At the PET-OMat-S+D3(BJ) (machine-learned potential) level, Br_Se in S1 Se1 W1 [P6̄m2, No. 187] (1 in 8) shows a substitutional energy of 0.7 eV.
According to GGA-PBE, Ge substituting for Al (site 2 of 5) in NbWAl10 [P312] (1 in 30) has a substitutional energy of 0.4 eV.
According to PET-OMat-S (machine-learned potential), Ag_Cu (12-fold site) in cuprostibite (Cu₂Sb) (under -1.5% of biaxial strain in the (001) plane, 1 in 16) has a substitutional energy of 0.4 eV.
According to SevenNet-0 (machine-learned potential), O_N (site 2 of 3) in HfTi₄N₅ (hafnium titanium nitride) [R3̄m, No. 166] (1 in 20) has a substitutional energy of -1.3 eV.
At the GGA-PBEsol level, Al_Ge (next to 2 Ge, 2 Ni and 4 Pd) in Ge1 Ni1 Pd1 Si1 [Pm, No. 6] (1 in 8) shows a substitutional energy of -0.5 eV.
According to GGA-PBE, Se_P in GaP (gallium phosphide) (1 in 16) has a substitutional energy of 0.8 eV.
At the GGA-PBEsol level, P_Sn (next to 1 Si and 3 Sn) in Sn₂Si₃ (tin silicide) [C2/m, No. 12] (1 in 12) shows a substitutional energy of -0.4 eV.
At the PET-OMat-S (machine-learned potential) level, P_S (site 1 of 6) in Cd₅HgS₆ (cadmium mercury sulfide) [P3m1, No. 156] (1 in 18) shows a substitutional energy of 2.0 eV.
According to SevenNet-0 (machine-learned potential), Au_Pd in intermetallic PdPb₂ [I4/mcm, No. 140] (1 in 8) has a substitutional energy of 0.4 eV.
According to GGA-PBE, I substituting for Te (site 2 of 6) in a sheet of BiSb3Te6 (1 in 12) has a substitutional energy of 0.2 eV.
At the PBE+rVV10L level, B_C in V₂AlC MAX phase (1 in 8) (remark: doubtful: it includes the strain energy of another functional's geometry) shows a substitutional energy of 0.7 eV.
At the GGA-PBE level, Ni_Sn in cubic perovskite BaSnO₃ (1 in 7) (remark: doubtful: it includes the strain energy of another functional's geometry) shows a substitutional energy of 3.8 eV.
At the GGA-PBE level, B_C in C1 Ca1 N2 [R3̄m, No. 166] (1 in 8) shows a substitutional energy of 1.1 eV.
According to vdW-DF-C09, Sb_Te (next to 3 W) in WMoTe₄ (tungsten molybdenum telluride) [P6̄m2, No. 187] (under +1% of biaxial strain in the (0001) plane, 1 in 16) (remark: doubtful: it includes the strain energy of another functional's geometry) has a substitutional energy of 1.1 eV.
According to PET-OMAD-S+D3(BJ) (machine-learned potential), N_C (site 2 of 5) in C1 Si1 [P3m1, No. 156] (1 in 20) has a substitutional energy of -1.6 eV.
According to PET-OMat-S (machine-learned potential), Ti_Mo in intermetallic HfMo₂ [Fd3̄m, No. 227] (1 in 16) has a substitutional energy of 0.0 eV.
According to MS2, C_N in Ga2 N1 P1 [P4̄m2, No. 115] (1 in 8) (remark: doubtful: it includes the strain energy of another functional's geometry) has a substitutional energy of 2.1 eV.
According to r²SCAN+SOC, Ta_Lu in fluorite-type LuH₂ (1 in 8) has a substitutional energy of 2.1 eV.
According to MACE-MPA-0 (machine-learned potential), P_Bi (site 6 of 6) in intermetallic GaAlBi₂ [P1, No. 1] (1 in 12) has a substitutional energy of -0.7 eV.
According to r²SCAN, As_C in Al1 C1 O1 Sc1 [R3̄m, No. 166] (1 in 8) (remark: doubtful) has a substitutional energy of 1.3 eV.
According to DFT-LDA, Sn_Ti in TiN (titanium nitride) (1 in 16) (remark: doubtful: it includes the strain energy of another functional's geometry) has a substitutional energy of 7.2 eV.
At the PET-OMAD-S+D3(BJ) (machine-learned potential) level, Se_S (next to 2 Sn and 1 Zr) in ZrSnS₄ (zirconium tin sulfide) [P2/m, No. 10] (1 in 16) shows a substitutional energy of 0.4 eV.
At the PBE+D3(BJ) level, As_Se in Mo1 Se1 Te1 [P6̄m2, No. 187] (1 in 8) (remark: doubtful) shows a substitutional energy of 1.2 eV.
At the PBE+D3 level, Cl_S (site 3 of 5) in Cd8 S5 Se3 [P3m1, No. 156] (1 in 15) (remark: doubtful: it includes the strain energy of another functional's geometry) shows a substitutional energy of 0.4 eV.
According to rev-vdW-DF2, Bi substituting for Se (next to 3 W) in TaWS3Se [P3m1] (1 in 6) has a substitutional energy of 2.3 eV.
According to r²SCAN, Te_P in MoP (molybdenum phosphide) [P3m1, No. 156] (1 in 18) (remark: doubtful) has a substitutional energy of 3.1 eV.
According to GGA-PBEsol, Cr_Ir in rutile-type IrO₂ (1 in 8) has a substitutional energy of -3.3 eV.
At the GGA-PBEsol level, S_Cl in Br1 Cl1 Cs2 [P4/mmm, No. 123] (1 in 8) shows a substitutional energy of 3.4 eV.
At the SevenNet-0 (machine-learned potential) level, Li_Pb (next to 5 S and 1 Te) in Pb7 S5 Te2 [P1̄, No. 2] (1 in 14) shows a substitutional energy of -0.9 eV.
According to GGA-PBEsol, As_Si (6-fold site) in NbReSi (niobium rhenium silicide) [P31m, No. 157] (1 in 9) (remark: doubtful: it includes the strain energy of another functional's geometry) has a substitutional energy of 1.2 eV.
According to rVV10, Cl_Te (site 3 of 4) in Mo1 Se4 Te4 W3 [Pm, No. 6] (1 in 8) has a substitutional energy of -0.9 eV.
At the r²SCAN level, Bi substituting for S in Mo2SSeTe2 [P3m1] (1 in 4) (remark: doubtful: it includes the strain energy of another functional's geometry) shows a substitutional energy of 2.1 eV.